Computed values

When the point defect Zn_Hf (10-fold site) in Hf3Te2 (I4/mmm, no. 139) (substituted fraction x = 1/15) is calculated with rVV10, the unit-cell parameter a is 3.713 Å, the c-axis length is 18.43 Å, the average of the 10 shortest interatomic distances from the doping site is 3.063 Å and the ΔV_atom/V_atom is -0.844 %.